DFT results

r²SCAN+D3(BJ) predicts that C$_{9}$H$_{9}$ClO$_{3}$ (P2$_{1}$, No. 4) has an orientationally averaged effective hole mass (harmonic average) of 2.709 m₀. DFT-PBEsol gives CaGa$_{2}$GeO$_{6}$ (R-3, No. 148) (remark: without LO-TO splitting) a highest optical phonon frequency at Γ of 622 cm^-1.